InF3 [R-3c] by DFT (r2SCAN) → shortest In–F distance 2.08 Å